Calculations on a (001) slab of CTe2Y4 in C2/m, no. 12 (film 14.6 angstroms in thickness) with r²SCAN+SOC yield an E_vac − EF of 2.7 eV.
Calculations on a (101) slab of Ca3Mg4 in I4/mmm, no. 139 (film 11.1 angstroms in thickness) with r2SCAN yield a calculated electronic band gap of 0.0 eV.
Calculations on a (11-20) slab of CdS (cadmium sulfide) in R3m, no. 160 (film 6.2 angstroms in thickness) with SevenNet-0 (machine-learned potential) yield a surface formation energy of 0.4 J m⁻².
Calculations on Mn2Ga3 in P4/m with PBEsol yield a lowest ω_opt(Γ) (< 0 if imaginary) of 125.6 cm^-1.
With PBEsol, we obtain for a (001) film of Fe3Pt2 (about 9 Å thick ({100} on the underlying cubic axes), with Ru for the outermost Fe) an average distance from each atom to its closest neighbor of 2.661 Å, an out-of-plane distance between the outermost atoms of 7.687 Å and a nearest-neighbor distance between a substituted site and the rest of the film of 2.708 Å.
With r2SCAN, we obtain for the (010) surface of SrH2PbO2Br2 in Cm (8.1 Å film) a vertical distance between the film's topmost and bottommost nuclei of 8.300 Å and a minimum atomic pair distance r_min of 0.961 Å.
With mBJ, we obtain for Ba3NiO4 in R-3c, no. 167 a largest local magnetic moment (spin contribution) of 1.490 μ_B.
Calculations on AgCuHgS4Si in I-4, no. 82 with r²SCAN+D3(BJ)-ATM yield an atomic volume of 20 Å³ per atom.
Calculations on a (0001) slab of Ca6OSn2 in P-3m1, no. 164 (film 11.3 angstroms in thickness) with HISS yield an E_vac − EF of 3.2 eV.
With vdW-DF-cx, we obtain for a (110) slab of As2BaSe6Te2 in P-1, no. 2 (film 4.3 angstroms in thickness) an ionization potential of 4.5 eV.
Calculations on Sb-site Cd (CdSb) in Ni2SbSn in Pmmn, no. 59 (site fraction 1/8) with vdW-DF2 yield a D(E) averaged from about 0.4 eV below to about 0.4 eV above EF of 0.496 states/eV per atom.
Calculations on a two-dimensional crystal of ILaPt in P-3m1, no. 164 (2-layer slab) with HISS yield a calculated direct band gap of 1.592 eV.
With r2SCAN, we obtain for a neutral Pd monovacancy (VPd) (site 4 of 4) in Pd9TaZn2 in P4/mmm, no. 123 (48-atom supercell) a mean radial displacement of the defect's first coordination shell (positive outward) of -0.060 Å and a largest displacement magnitude among host-lattice atoms of 0.153 Å.
With PET-OMAD-S (machine-learned potential), we obtain for Br2Cl4Cs2Ge in I4/mmm, no. 139 a bulk elastic modulus of 11 GPa.
With HSE06, we obtain for a (010) slab of RuTi3 in Cmcm, no. 63 (film 8.8 angstroms in thickness) a D(E) averaged from about 0.2 eV below to about 0.2 eV above EF of 0.588 states/eV per atom.
With r2SCAN, we obtain for Sn-site Zn (ZnSn) in CoRhSnTi in F-43m, no. 216 (site fraction 1/8) (remark: not the ground state) a substitution energy E_sub of 0.2 eV.